DFT results

At the PBEsol level, the band of the Si-O stretch of OH bonded to Si (2 modes per cell) at the reacting site before the step O-Ru(C5H5)* + H2O + H2O → O-Ru(OH)* + CpH + H2O (earlier: RuCp2 binds at O-H and loses Cp as CpH) on α-cristobalite SiO2(101) with a single-silanol density of 4.9 nm⁻² (1.6 nm² per periodic cell) (remark: not checked against measurements) shows an out-of-plane IR intensity per cell of 91 km/mol.